| Compound | Method | Remark | ΔE for moving the solute from its most stable bulk Cu site to the segregation site (negative = downhill) [eV] |
|---|---|---|---|
| Cl diffusion along the Σ5 (001) twist grain boundary in fcc Cu | r2SCAN meta-GGA | this method missed its lab check | -0.94 |